## PdGaO2 (space group R-3m)
r2SCAN results
reflectivity (450 nm): 36 %
reflectivity (550 nm): 30 %
reflectivity (633 nm): 32 %
reflectivity (650 nm): 32 %

## AgBiAuSe3 (space group P21/m)
r²SCAN+rVV10 results
reflectivity (450 nm): 50 %
reflectivity (550 nm): 43 %
reflectivity (633 nm): 37 %
reflectivity (650 nm): 36 %

## La2MgPd (space group P4/mmm)
r2SCAN results
reflectivity (450 nm): 52 %
reflectivity (550 nm): 49 %
reflectivity (633 nm): 52 %
reflectivity (650 nm): 53 %

## YAu2Zn9 (space group I41/amd)
r2SCAN results
reflectivity (450 nm): 64 %
reflectivity (550 nm): 63 %
reflectivity (633 nm): 64 %
reflectivity (650 nm): 64 %

## Ni5RhPt4 (space group P4/mmm)
r2SCAN results
reflectivity (450 nm): 66 %
reflectivity (550 nm): 69 %
reflectivity (633 nm): 72 %
reflectivity (650 nm): 72 %

## CuGeP2 (space group I-42d)
r2SCAN results
reflectivity (450 nm): 30 %
reflectivity (550 nm): 18 %
reflectivity (633 nm): 19 %
reflectivity (650 nm): 27 %

## Rh2Se (space group Cmcm)
r²SCAN+rVV10 results
reflectivity (450 nm): 61 %
reflectivity (550 nm): 56 %
reflectivity (633 nm): 57 %
reflectivity (650 nm): 58 %

## TiFe2Zn (space group P4/mmm)
r2SCAN results
reflectivity (450 nm): 51 %
reflectivity (550 nm): 58 %
reflectivity (633 nm): 57 %
reflectivity (650 nm): 57 %

## ZrBe5 (space group P6/mmm)
r2SCAN results
reflectivity (450 nm): 48 %
reflectivity (550 nm): 48 %
reflectivity (633 nm): 49 %
reflectivity (650 nm): 49 %

## Na4Zn2SnGe (space group Amm2)
r2SCAN results
reflectivity (450 nm): 57 %
reflectivity (550 nm): 54 %
reflectivity (633 nm): 50 %
reflectivity (650 nm): 49 %

## BaNiAuSn2 (space group P4/nmm)
r2SCAN results
reflectivity (450 nm): 37 %
reflectivity (550 nm): 52 %
reflectivity (633 nm): 61 %
reflectivity (650 nm): 61 %

## Sc5PdPt4 (space group P4/mmm)
r2SCAN results
reflectivity (450 nm): 15 %
reflectivity (550 nm): 54 %
reflectivity (633 nm): 59 %
reflectivity (650 nm): 62 %

## TaNbGaC (space group P-3m1)
r2SCAN results
reflectivity (450 nm): 47 %
reflectivity (550 nm): 46 %
reflectivity (633 nm): 47 %
reflectivity (650 nm): 48 %

## Sc5Pd4Au (space group P4/mmm)
r2SCAN results
reflectivity (450 nm): 20 %
reflectivity (550 nm): 37 %
reflectivity (633 nm): 58 %
reflectivity (650 nm): 62 %

## Y4Rh3 (space group R-3m)
r2SCAN results
reflectivity (450 nm): 38 %
reflectivity (550 nm): 51 %
reflectivity (633 nm): 55 %
reflectivity (650 nm): 56 %

## Sr2InGa2 (space group C2/m)
r2SCAN results
reflectivity (450 nm): 57 %
reflectivity (550 nm): 55 %
reflectivity (633 nm): 54 %
reflectivity (650 nm): 54 %

## CaCoRhB2 (space group I-4m2)
r2SCAN results
reflectivity (450 nm): 32 %
reflectivity (550 nm): 39 %
reflectivity (633 nm): 45 %
reflectivity (650 nm): 45 %

## Nd2Ir7 (space group R-3m)
r2SCAN results
reflectivity (450 nm): 60 %
reflectivity (550 nm): 65 %
reflectivity (633 nm): 65 %
reflectivity (650 nm): 65 %

## ScHfRu (space group Amm2)
r2SCAN results
reflectivity (450 nm): 48 %
reflectivity (550 nm): 50 %
reflectivity (633 nm): 55 %
reflectivity (650 nm): 55 %

## Ra2BiIrO6 (space group Fm-3m)
r2SCAN results
reflectivity (450 nm): 32 %
reflectivity (550 nm): 27 %
reflectivity (633 nm): 23 %
reflectivity (650 nm): 22 %

## Y6Bi3As2Te (space group C2/m)
r²SCAN+rVV10 results
reflectivity (450 nm): 39 %
reflectivity (550 nm): 35 %
reflectivity (633 nm): 38 %
reflectivity (650 nm): 38 %

## YZrPd2 (space group P4/mmm)
r2SCAN results
reflectivity (450 nm): 30 %
reflectivity (550 nm): 51 %
reflectivity (633 nm): 56 %
reflectivity (650 nm): 56 %

## CaZn2Ge2 (space group I4/mmm)
r2SCAN results
reflectivity (450 nm): 58 %
reflectivity (550 nm): 52 %
reflectivity (633 nm): 52 %
reflectivity (650 nm): 52 %

## PdSnAs (space group F-43m)
r2SCAN results
reflectivity (450 nm): 58 %
reflectivity (550 nm): 56 %
reflectivity (633 nm): 61 %
reflectivity (650 nm): 61 %